Simulation summary

Within r²SCAN, Hf₃Zn₃Al in Imm2 is found to have a mean imaginary dielectric constant ε₂ due to interband transitions at wavelengths of 800 to 2500 nm of 29.
Within r²SCAN, CaY₃Rh₄ in P4/mmm is found to have a mean imaginary dielectric constant ε₂ due to interband transitions at wavelengths of 800 to 2500 nm of 29.
YZrRu in P-62m was studied in r²SCAN, where its mean imaginary dielectric constant ε₂ due to interband transitions at wavelengths of 800 to 2500 nm equals 35.
FeNiAu₂ in P4mm was studied in r²SCAN, where its mean imaginary dielectric constant ε₂ due to interband transitions at wavelengths of 800 to 2500 nm equals 36.
Within r²SCAN, Hf7B6C3 in Cmmm is found to have a mean imaginary dielectric constant ε₂ due to interband transitions at wavelengths of 800 to 2500 nm of 22.
Within r²SCAN, Hf₆MoIn₅ in Cmmm is found to have a mean imaginary dielectric constant ε₂ due to interband transitions at wavelengths of 800 to 2500 nm of 35.
Rh₄Ga₃Ge in P4/mmm was studied in r²SCAN, where its mean imaginary dielectric constant ε₂ due to interband transitions at wavelengths of 800 to 2500 nm equals 26.
Mo5B3 in I4/mcm was studied in r²SCAN, where its mean imaginary dielectric constant ε₂ due to interband transitions at wavelengths of 800 to 2500 nm equals 57.
Ir2InSi in P2/m was studied in r²SCAN, where its mean imaginary dielectric constant ε₂ due to interband transitions at wavelengths of 800 to 2500 nm equals 13.
ZrMnSi₂ in Immm was studied in r²SCAN, where its mean imaginary dielectric constant ε₂ due to interband transitions at wavelengths of 800 to 2500 nm equals 39.
Ti7Bi2 in P-62m was studied in r²SCAN, where its mean imaginary dielectric constant ε₂ due to interband transitions at wavelengths of 800 to 2500 nm equals 40.
Within r²SCAN, Dy2Rh3Si5 in C2/c is found to have a mean imaginary dielectric constant ε₂ due to interband transitions at wavelengths of 800 to 2500 nm of 31.
YRhAu₂ in I4/mmm was studied in r²SCAN, where its mean imaginary dielectric constant ε₂ due to interband transitions at wavelengths of 800 to 2500 nm equals 25.
V₃P in I4̄ was studied in r²SCAN, where its mean imaginary dielectric constant ε₂ due to interband transitions at wavelengths of 800 to 2500 nm equals 56.
Within r²SCAN, SrAu₁₀In₂ in Fmmm is found to have a mean imaginary dielectric constant ε₂ due to interband transitions at wavelengths of 800 to 2500 nm of 56.
PdPt₃Ag₂ in P3̄m1 was studied in r²SCAN, where its mean imaginary dielectric constant ε₂ due to interband transitions at wavelengths of 800 to 2500 nm equals 43.